Computed values

Calculations on a wurtzite AlN(0001) thin-film capacitor with its top and bottom Mo(111) electrodes shorted together (tFE = 8 cation layers, Mo (bcc) strained to the FE, abrupt interfaces, single domain) with r²SCAN+rVV10 (remark: not checked against measurements) yield a min. principal electrode strain for lattice matching to the film (tensile > 0) of 4.7 % and a major principal strain imposed on the electrode to fit the film (positive in tension) of 4.7 %.
With B3LYP-D4/C-PCM, we obtain for the intermediate in the aqueous cleavage of the Si-H bond of Si(SiH3)(CH3)(OH)-H (a cluster model of silicon with carbon) by HF (3 further explicit waters, etchant at 1 mol/L, associative path; at this point: adduct) a r(Si–H_leaving) of 1.486 Å, a new-bond length d(Si–F) of 1.924 Å and an angle between the newly formed bond and the leaving-group bond of 83 °.
Calculations on the reaction O-H* + HfCl4 → O-HfCl3* + HCl at a full inhibitor layer of acetic acid (bound by AcOH + OH* → C2H3O2* + H2O; 5.6 per nm²), less one molecule per cell, on Cu2O(100) slab with 5.6 bridge-bonded OH per nm² (native Cu oxide model) (in-plane cell area 1.43 nm²) with rev-vdW-DF2//r²SCAN+rVV10 (remark: not checked against measurements; an unconfirmed saddle) yield a ΔE‡ relative to the separated reactants of -0.03 eV, a transition-state energy relative to the adsorbed state of 1.31 eV and an ETS(inhibited) − ETS(uninhibited), each at its best site of 0.48 eV.
With RPBE on rescaled rev-vdW-DF2 geometries, we obtain for one B-for-Sc substitution 2.6 Å deep in ScSi(010) with Sc termination (axes c < a < b, B relaxes off the site) (remark: the same calculation in rev-vdW-DF2 missed its lab check on pure metals; metastable, as a structure with a displaced host atom lies over 1 eV lower; reference state: run without spin, though it may be magnetic) an energy of segregation from the corresponding site 4.8 Å deep to this site (negative if favorable) of 0.15 eV.
Calculations on gaseous Si(NH2)(NMe2)3 (name: aminotris(dimethylamino)silane) with ωB97M-V//ωB97X-D3(BJ) (remark: not checked against measurements) yield a vertical ionization potential of 7.91 eV and an adiabatic ionization energy of 7.24 eV.
Calculations on O-site Te (Te_{O}) in monoclinic Ga2O3 (O site surrounded by 3 Ga atoms averaging 1.91 Å away, m_tot(q = +3) = 1 μB, m_tot(q = +2) = 0 μB) with HISS (remark: one charge is never the lowest (negative U)) yield a generalized coordinate change ΔQ, charge states +3/+2 of 4.29 amu^½ Å and a largest single-atom relaxation between charge states +3 and +2 of 0.31 Å.
Calculations on H-H bond scission in adsorbed H2 to give 2 H* on Cu(111) with rev-vdW-DF2 (remark: this method missed its lab check) yield an activation energy from the adsorbed reactant of 0.55 eV and an ETS relative to the gas-phase reactant of 0.51 eV.
With RPBE//rev-vdW-DF2, we obtain for the step AlCl2(ad) + [Ni(tmeda)Cl2](ad) → AlCl3(ad) + [Ni(tmeda)Cl](ad) at the Al/Ni-terminated (110) face of NiAl (tmeda: tetramethylethylenediamine) (remark: the saddle is only one stage's, and another may be higher; a lower minimum lies just before the saddle; DFT didn't follow the whole path) a barrier height from the separately adsorbed reactants of 0.30 eV.
Calculations on a surface Zn atom (bonded to 4 O; 2.5 Å below the adsorbate-free surface's top heavy atom) beside the adsorbed product of the step O-H* + AlMe3 → O-AlMe2* + CH4 on a-InGaZnO4 functionalized with OH at 6.9 groups/nm² (adsorbate coverage of 0.86 per nm²) with r²SCAN ΔSCF on r²SCAN+rVV10 geometries (remark: its lab check passed, but had no case like this; one small patch, and a learned potential made the glass; the surface is metastable, as it has a lower form; its calibration, in a metal, may not carry over; the product may have lower forms) yield an EB(Zn 2p3/2) (adsorbate-free surface E_vac = 0, calibrated to one experimental line) of 1026.01 eV.
Calculations on N-site Cu (Cu_{N}) in tetragonal Ta4N3 in I4/mmm (ordered alloy, preferred inequivalent site, μ upper bounds from elemental references or spontaneous vacancy formation, without competing compounds) with optB86b-vdW on r²SCAN geometries (remark: not checked against measurements) yield a Cu impurity formation energy in the Ta-rich limit, referenced to bulk Cu of 3.54 eV and a Cu impurity formation energy in the N-rich limit, referenced to bulk Cu of 4.60 eV.
With B2GP-PLYP-D3(BJ)//ωB97X-D3(BJ), we obtain for the gas-phase dissociative ionization e⁻ + Mo(PhEt) → Mo + PhEt⁺ + 2 e⁻ (PhEt: ethylbenzene) (remark: not checked against measurements) a thermochemical threshold Eth(0 K) of 10.30 eV.
With HISS, we obtain for an As dangling bond (backed by one As, one Ga and one In) near the interface of Al2O3 on As-terminated In0.5Ga0.5As(001) (1.4 Å into the In0.5Ga0.5As from interface 2, the lower As-terminated (001) face of In0.5Ga0.5As against Al2O3, total charge 0, reaction: among the atoms of As• + HCl, a step that breaks As-H and forms As-H) (remark: one path at one site in one model; the dangling bond's spin starts on another atom; not checked against measurements) a total-energy change from initial to final state of -0.02 eV.
With rev-vdW-DF2, we obtain for AlHI2 adsorbed on the Al-terminated (110) surface of γ-TiAl a change in zero-point energy upon adsorption of 0.03 eV, a Bader net charge Q_ads of -1.25 e, an adsorption-induced work function change at a coverage of one adsorbate per 1.37 nm² of 0.35 eV and a highest harmonic wavenumber of the adsorbate of 1262 cm^-1.
With r²SCAN ΔSCF on r²SCAN+rVV10 geometries, we obtain for a Si atom (in ClH2Si; bonded to 2 H and Cl, and to 2 N of the surface) of the adsorbed product of the step N-H* + SiH2Cl2 → N-SiH2Cl* + HCl on AlN(10-10), with one NH2 on each top Al and one H on each top N (coverage 1.08 per nm²) (remark: not checked against measurements; the product may have lower forms) a Si 2p3/2 core-level shift relative to Si bonded to 2 H and 2 Cl in gas-phase SiH2Cl2 of -3.72 eV, an initial-state component of the Si 2p3/2 chemical shift with respect to silicon bonded to 2 hydrogen and 2 chlorine atoms in gaseous SiH2Cl2 of -2.35 eV and a screening part of the silicon 2p3/2 core-level shift measured from Si with 2 H and 2 Cl bonded neighbours in SiH2Cl2 vapour of -1.37 eV.
Calculations on gaseous InMe3 (name: trimethylindium (TMIn)) with ωB97X-D3(BJ) yield a Hirshfeld charge of the indium atom of 0.60 e and a stockholder (Hirshfeld) charge on each methyl ligand of -0.20 e.
Calculations on the hop of a host Al atom into an adjacent Al vacancy in cubic LuAl3 in Pm-3m (2.94 Å hop along (0.5, 0, 0.5) in fractional coordinates) with DFT-r2SCAN (remark: not checked against measurements) yield a migration barrier of 0.92 eV.